formula	system	functional	remark	smallest bonded Al–N distance [angstrom]	d_max(Al–N) [angstrom]	Al–C(ads) bond length [angstrom]
pristine AlN (10-10) facet	surface Al atom (bonded to 3 N, and to C of the adsorbate; 0.2 Å above the adsorbate-free surface's top heavy atom) beside reacted SiMe3(NMe2) (split into C4H12NSi (on Al and N) and CH3 (on Al)), θ = 1.08 nm⁻²	r2SCAN+rVV10	other products may be lower	1.90	2.00	1.99